1. TlLi₂Cl₃ (Immm): LDA hole effective mass (harmonic mean over directions) 0.852 m_e
2. Ga₃BP₃Sb (Amm2): r²SCAN electronic density of states near the Fermi level (within about 0.2 eV) 0.037 states/eV per atom
3. ordered AuSeBr₀.₇₅Cl₀.₂₅ (P1): HSE06+D3(BJ) E_f -0.16 eV atom⁻¹
4. InZrSc (I4mm): GGA-PBEsol calculated band gap 0.00 eV
5. ordered Cs₀.₂₅Rb₀.₇₅HSe (P1), -1% uniaxial strain parallel to [100]: GGA-PBEsol lowest Γ-point phonon frequency excluding acoustic modes (imaginary reported as negative) 21.84 cm-1, mean electronic dielectric constant ε_∞ 3.217, zero-frequency electronic refractive index (directional average) 1.794
6. Ag₅Co (Cmmm): vdW-DF2 (remark: not the ground state) E_f 0.20 eV atom⁻¹
7. SnAu₂Sb (R3̄m), -0.75% equibiaxial strain in (112̄0): rMS-RPBEl calculated band gap 0.00 eV
8. D019 InTi₃: HSE12s calculated band gap 0.00 eV
9. Zr4In2CO (P-3m1): GGA-PBEsol lowest Γ-point phonon frequency excluding acoustic modes (imaginary reported as negative) 63.20 cm-1, basal-plane ρ_e-ph at room temperature 46.33 μΩ-cm, phonon-limited electrical resistivity ρ_c at room temperature 162.0 μΩ-cm, λ_ep 0.757, average distance an electron travels between collisions at room temperature 5.774 nm
10. AlBAsSb (Pmm2), +3% uniaxial strain parallel to [001]: BEEF-vdW average volume per atom 21.7 Å^3/atom
11. CsHS (P21/m): HSE12 calculated band gap 4.57 eV
12. SrBiS2Cl (C2/m): r²SCAN+D4 calculated smallest direct gap 2.337 eV
13. HfTeF2 (R3m): rev-vdW-DF2 average volume per atom 16.3 Å^3/atom
14. Cd5S2SeTe2 (R3m): PET-OMat-S (machine-learned potential) lowest Γ-point phonon frequency excluding acoustic modes (imaginary reported as negative) 23.46 cm-1
15. ordered Mg₁.₅Zn₀.₅Ag (Cmmm): HSE electronic density of states near the Fermi level (within about 0.2 eV) 0.246 states/eV per atom
16. V4C3 (C2/m): GGA-PBEsol electronic density of states near the Fermi level (within about 0.2 eV) 0.558 states/eV per atom, VRH shear modulus G 147.0 GPa, isotropic Young's modulus in the Voigt–Reuss–Hill (VRH) scheme 369.1 GPa, ΔE relative to Cmmm 32.86 meV/atom, Voigt-Reuss-Hill Poisson ratio ν_VRH 0.255, speed of sound (longitudinal, polycrystalline) 8.744 km s⁻¹
17. VNb₄TaC₃ (P3m1): AM05 (remark: doubtful: it includes the strain energy of another functional's geometry) E_f -0.53 eV atom⁻¹
18. half-Heusler IrTiSb: GGA-PBEsol (remark: without LO-TO splitting) highest optical phonon frequency at Γ 228 cm-1
19. HfPdAl2 (P4/mmm): HSE bulk modulus B_0 134 GPa
20. Cs₂SI₂Cl₂Br₂ (Fmmm): PET-MAD-S 1.6 (machine-learned potential) average volume per atom 35.5 Å^3/atom
21. SnBaF₆ (R3̄m): GGA-PBEsol VRH shear modulus G 22.58 GPa, isotropic Young's modulus in the Voigt–Reuss–Hill (VRH) scheme 59.59 GPa, elastic modulus C11 89.51 GPa, elastic modulus C12 44.90 GPa, elastic modulus C13 28.81 GPa
22. Mn₄FeGe₃ (P4/mmm): HSEsol electronic density of states near the Fermi level (within about 0.2 eV) 0.380 states/eV per atom, spin polarisation in the vicinity of the Fermi level -32.53 %, max. atomic spin moment m_s 4.356 Bohr magnetons
23. SrMgS2O8 (R-3), +1.5% biaxial strain in the (0001) plane: vdW-DF3-opt1 E_strain 2.017 meV/atom, average in-plane stress (σ_xx + σ_yy)/2 (tensile > 0) 1.998 GPa
24. Zn₂Ag₄Ca (I4/mmm): r²SCAN a 6.973 angstrom, lattice parameter c 5.278 angstrom, volumetric mass density 7.793 g/cc, average nearest-neighbour interatomic distance 2.754 angstrom
25. Mn₂PrGe₂ (I4/mmm): PBEsol+U (remark: doubtful) electronic density of states near the Fermi level (within about 0.4 eV) 0.651 states/eV per atom
26. Sn₃CaSrO₈ (Cm): r²SCAN+D3(BJ)-ATM hole effective mass (harmonic mean over directions) 5.649 m_e, ω_max(Γ) of the simulation cell 630.9 cm-1, alloy formation enthalpy from the C2/m parent compounds Ca₂Sn₃O₈ and Sr₂Sn₃O₈ 5.681 meV/atom
27. MgCdTe2 (Pmn21): GGA-PBEsol E_f -0.60 eV atom⁻¹
28. NbS (P6̄m2), +2% biaxial strain in (101̄0), no Poisson relaxation: HSE lowest Γ-point phonon frequency excluding acoustic modes (imaginary reported as negative) 345.9 cm-1
29. LiPd₂Pt (P4/mmm): r²SCAN electron-phonon resistivity at 300 K 11.8 μΩ-cm
30. CoPtAl2 (P21): HSE calculated band gap 0.00 eV
31. GaKSe₂ (C2/c): r²SCAN lowest Γ-point phonon frequency excluding acoustic modes (imaginary reported as negative) 22.81 cm-1, mean electronic dielectric constant ε_∞ 4.233, zero-frequency electronic refractive index (directional average) 2.057
32. RbFr₂H₃ (I4/mmm): GGA-PBEsol bulk modulus B_0 10 GPa